Simulation summary

the gas-phase reaction GeMe3(nPr) → GeMe3 + nPr by a collision-limit estimate on ωB97M(2)//PBE0-D3(BJ) (remark: not checked against measurements) => log10 of an upper bound on the high-pressure rate constant in s⁻¹ (200 °C) -16.6, log10 of an upper bound on the high-pressure rate constant in s⁻¹ (300 °C) -10.2, log10 of an upper bound on the high-pressure rate constant in s⁻¹ (400 °C) -5.8
amorphous oxide of Ga and Zn in the atomic ratio 2:1, O atom (bonded to 2 Ga and 2 Zn; 3.12 Å from the defect) at an O vacancy (charge 0; the missing O was bonded to 1 Ga and 2 Zn; nearest metals Zn at 1.3 Å, Ga at 1.8 Å, Zn at 2.8 Å, Ga at 3.0 Å and Zn at 3.1 Å) by r²SCAN (remark: not checked against measurements; a learned potential made the glass; includes a lasting rearrangement of the glass; with the core hole its sign may differ) => initial-state O 1s binding-energy shift (relative to its element's mean in the defect-free film) 0.95 eV, initial-state O 1s binding-energy shift (relative to the same atom without the defect) 0.03 eV
one Ne atom on free-standing graphene with a divacancy by RPBE-D3(0) on r2SCAN+rVV10 geometries (remark: r2SCAN+rVV10 missed its lab check on the few such cases measured; partly strain, at r2SCAN+rVV10's lattice constant) => energy relative to the free gas (at the transition state for passing through) 6.33 eV, barrier to pass through the sheet from its physisorption well 6.36 eV
Mo2N [I4_1/amd, no. 141], suspended 0.57 nm diameter [100]-oriented nanowire, 9-atom Mo6N3 repeat unit by RPBE on rescaled r2SCAN geometries (remark: partly reconstructed from the ideal cut) => largest atomic magnetic moment 0.23 μB, lowest atomic magnetic moment (negative if opposed to the largest) -0.06 μB, net sum of the atomic magnetic moments (per 9-atom cell) 0.59 μB